When a neutral Nb vacancy in NbS2 (P63/mmc) (24-atom cell, Nb-rich) is calculated with PET-OMat-S (machine-learned potential) (remark: doubtful: it includes the strain energy of another functional's geometry), the formation energy is 5.7 eV. We ran SevenNet-l3i5 (machine-learned potential) on the neutral point defect V_O (3-fold site) in TiZr2HfO8 (I-4, #82) (24-atom cell, from the pure elements) and found that its formation energy is 5.9 eV. We ran PET-OMAD-S (machine-learned potential) on the neutral point defect V_Pd in Pd2CaP2 (I4/mmm, #139) (25-atom cell, from the pure elements) and found that its formation energy is 1.0 eV. When the neutral point defect Si_C (site 1 of 2) in silicon carbide (P-6m2, #187) (36-atom cell, Si-rich) is calculated with rev-vdW-DF2, the formation energy is 2.5 eV. When the neutral point defect Ti_i in MoTi3N2 (Imm2, #44) (under -3% of biaxial strain in the (001) plane ({001} on the underlying tetragonal axes), 30-atom cell, from the pure elements) is calculated with DFT (r2SCAN), the formation energy is 2.9 eV. When the neutral point defect H_i in NiSbTe4 (P2/m, #10) (24-atom cell, from the pure elements) is calculated with PET-OMat-S (machine-learned potential), the formation energy is 0.6 eV. When a neutral As vacancy (next to 4 Ga) in GaAlAs2 (R3m) (32-atom cell, from the pure elements) is calculated with rev-vdW-DF2 (remark: doubtful: it includes the strain energy of another functional's geometry), the formation energy is 2.8 eV. When the neutral point defect V_Hf in Zr2HfCN2 (P3m1, #156) (24-atom cell, from the pure elements) is calculated with DFT (r2SCAN) (remark: doubtful), the formation energy is 5.1 eV. When the neutral point defect V_Mo (next to 3 S and 3 Se) in ordered MoS0.5Se1.5 (P3m1, #156) (24-atom cell, from the pure elements) is calculated with DFT-LDA (remark: doubtful: it includes the strain energy of another functional's geometry), the formation energy is 6.0 eV. We ran DFT (PBEsol) on the neutral point defect H_i in gold (27-atom cell, from the pure elements) (remark: doubtful) and found that its formation energy is 0.8 eV. We ran DFT (r2SCAN) on the neutral point defect V_Al in manganese aluminum oxide spinel (28-atom cell, from the pure elements) and found that its formation energy is 8.1 eV. When the neutral point defect V_Cd (site 3 of 4) in Cd4SSe2Te (Pm, #6) (32-atom cell, from the pure elements) is calculated with MACE-MPA-0+D3(BJ) (machine-learned potential), the formation energy is 1.9 eV.